Q: What does MS-PBEl give for $\mathrm{Vac_{Pd}}^{0}$ (next to 8 Mg and 6 Pd) in Mg$_{2}$ScPd$_{3}$ [P4/mmm, No. 123] (48-atom cell)?
A: The average DOS within approximately ±0.4 eV of the Fermi level is 0.423 states/eV per atom.

Q: What does optB88-vdW give for Ca$_{3}$Pt$_{8}$In [R3m, No. 160]?
A: The average DOS within approximately ±0.4 eV of the Fermi level is 0.471 states/eV per atom.

Task: estimate the r2SCAN+SOC result for Pd$_{2}$BiO$_{4}$ [P$\bar{1}$, No. 2].
Answer: average DOS within approximately ±0.4 eV of the Fermi level 0.214 states/eV per atom

Task: estimate the PBEsol result for $\mathrm{Cl_{B}}$ in HfFe$_{5}$B$_{2}$ [Immm, No. 71] (12.5% Cl).
Answer: average DOS within approximately ±0.4 eV of the Fermi level 0.792 states/eV per atom, spin polarization near the Fermi level -31.99 %, net magnetic moment of the simulation cell (spin only) 33.77 Bohr magnetons and highest spin moment of any atom 1.863 Bohr magnetons

Q: What does r2SCAN give for Ni$_{6}$Zn$_{2}$C [P4/mmm, No. 123]?
A: The average DOS within approximately ±0.4 eV of the Fermi level is 0.565 states/eV per atom.

Task: estimate the PBEsol result for PdNi$_{7}$Ge$_{4}$ [Pm, No. 6].
Answer: average DOS within approximately ±0.4 eV of the Fermi level 0.466 states/eV per atom

Task: estimate the PBEsol result for $\mathrm{Zn_{Pt}}$ in Pt$_{2}$Si [I4/mmm, No. 139] (1 in 16).
Answer: average DOS within approximately ±0.4 eV of the Fermi level 0.317 states/eV per atom

Task: estimate the PBEsol result for $\mathrm{Zn_{Si}}$ (site 2 of 2) in TiRu$_{5}$Si$_{4}$ [P4/mmm, No. 123] (1 in 16).
Answer: average DOS within approximately ±0.4 eV of the Fermi level 0.250 states/eV per atom